First-principles data

crystal  symmetry  case  theory  remark  result  experiment
CuInSe2, doped with 10^18 cm⁻³ Zn, grown at 450 °C with anion share 0.8 and copper share 0.5  -  -  VASP (PBEsol)  in holes, at the solubility limit  doping limit in cm⁻³ (log10) 20.61  -
ZnTe–CdTe alloy (1% CdTe) doped with As to 10^17.5 cm⁻³ and grown at 950 °C, anion share 0.5 and a hydrogen partial pressure of 10^0 bar  -  -  Ours   (r²SCAN)  -  log10 p (cm^-3) 18.45; log10(compensating charge concentration [cm^-3]) 12.02; thermodynamic supersaturation -1.04 eV  -
NbRh  Pmma  (001) surface  DFT (PBE)  -  electron work function 4.51 eV  -
Be-doped (10^18.78 cm⁻³) BAs alloyed with 25% BP and grown at 900 °C with an anion share of 0  -  -  VASP (PBEsol)  an upper limit  log10(compensating charge concentration [cm^-3]) 12  -
SrCCl  C2/m  -  r²SCAN+rVV10  -  mass per unit volume 3.21 g/cm^3; E_compound − E_competing phases 73 meV atom⁻¹; cohesion energy 5.16 eV/atom  -
lithium thallium chloride LiTlCl4  P21/c  -  r²SCAN+rVV10  -  net magnetization 0.00 Bohr magnetons per atom  -
Si_(1−x)Ge_x (x = 10%) doped with 10^19.55 cm⁻³ Al and grown at 650 °C  -  -  VASP (PBEsol)  -  log10 p (cm^-3) 19.55; acceptor depth 0.0286 eV; log₁₀ solid solubility (cm⁻³) 18.42; thermodynamic supersaturation 0.248 eV  -
Ta7Nb2Bi  C2/m  -  r²SCAN+rVV10  -  formation energy 0.02 eV/atom  -
hole carrier in rutile-phase SnO2 with applied lattice strains of −2% and −2%  -  -  Ours   (PBEsol+U)  -  self-trapping energy E_ST 0.782 eV; hopping barrier 0.470 eV; optical trap depth 2.27 eV  -
tetragonal zirconium trialuminide(110) slab  -  -  DFT (r2SCAN)  -  electron work function 4.06 eV  ZrAl3 (phase not stated): work function 3.31 eV (1400 K, approximate)
CCH|Si1Ge3|H at +0.5% strain with 4×10¹² electrons per cm²  -  -  Ours   (LDA, charged gate)  -  bandgap Stark shift -38 meV; V_gate 2.06 V; capacitance-equivalent oxide thickness 2.59 nm  -
scandium niobium rhodium arsenide ScNbRh2As2  P21/m  (101) surface plane  PET-MAD, on structures that it relaxed and DFT didn't  on (101), nearest to As and Nb  dissociative adsorption barrier of gas-phase N2 (MLIP, on MLIP-relaxed structures) 1.30 eV; N2 dissociation barrier from the adsorbed state, with energies and relaxed structures from a machine-learned interatomic potential 2.24 eV; transition-state energy for N2 dissociation (MLIP energies and geometries) 1.30 eV; N2 dissociation final-state energy E_FS (adjacent fragments, ML potential energies and geometries) 0.13 eV  -